At the EAM (force field) level, alpha-Zr(10-10) (No. 194) (thickness t = 11.0 Å) shows a specific surface energy of 1.35 J/m². In the lab, Zr (α (hcp), P63/mmc) shows a mean surface energy of 1.9 J/m². According to GGA-PBEsol, CaPd<sub>2</sub>Si<sub>2</sub>(100) (No. 139) (thickness t = 6.2 Å) has a specific surface energy of 1.35 J/m².